First-principles data

## C13H13ClFNO6 [P21]
r2SCAN+rVV10 results
electrons per atom (filled shells, C 2p): 2.6
band centre from the valence band top (filled shells, C 2p): -4.92 eV
electrons per atom (filled shells, H 1s): 0.7
band centre from the valence band top (filled shells, H 1s): -5.22 eV
electrons per atom (filled shells, O 2p): 4.3
band centre from the valence band top (filled shells, O 2p): -3.88 eV

## potassium manganese phosphate (KMnPO4) [P-1, triclinic]
r2SCAN+U results
elastic constant (C45): -5.7 GPa
elastic constant (C46): -0.5 GPa
elastic constant (C56): -0.8 GPa